Simulation summary

1. ordered InSbS1.5Se1.5 [R3m], -1% equibiaxial strain in (0001): DSH calculated minimum direct energy gap 1.471 eV